{"formula": "wurtzite GaN", "sg": "P63mc", "case": "Fe on Ga's site", "xc": "DD-RSH-CAM", "remark": "less sure for a partly filled d or f shell; a charge may not be stable; this method missed its lab check", "(0/+) charge transition level above the VBM [eV]": 0.08, "(0/+) charge transition level below the CBM [eV]": 3.55}
{"formula": "m-ZrO2(-111) fluorinated to 18.0 F per nm²", "case": "ligand transfer F* + HBr → Br* + HF, which hands Br to a top Zr atom (originally bonded to 5 F and 3 O), 1.33 nm² cell", "xc": "rev-vdW-DF2//r2SCAN+rVV10", "remark": "r2SCAN+rVV10 missed its lab check on barriers; no saddle was found; the ligand ends on another atom; the starting site has a lower form; the surface is metastable, as it has a lower form", "ΔE‡ relative to the adsorbed state [eV]": 0.64}
{"formula": "beta-Si3N4", "sg": "P63/m", "case": "B on Si's site next to P on Si's site, charge 0, C1 symmetry, local vibrational mode: the 4th highest of 6, mostly of atoms other than the defect's P and B, in a phonon gap", "xc": "DFT (r2SCAN)", "remark": "its lab check passed, but had no case like this", "harm. freq. [cm-1]": 786, "ω_harm (defect B: ¹¹B → ¹⁰B) [cm-1]": 788, "mode wavenumber in the harmonic approximation (one N 1.61 Å from the defect's B labelled as ¹⁵N rather than ¹⁴N) [cm-1]": 773}
{"formula": "isolated Cu adatom on Ta(110) with 25% Zr in the top layer", "xc": "r2SCAN+rVV10", "remark": "not checked against measurements; the slab's magnetism may be an artefact; the added element's arrangement is assumed", "lowest-barrier direction's hop activation energy [eV]": 0.698}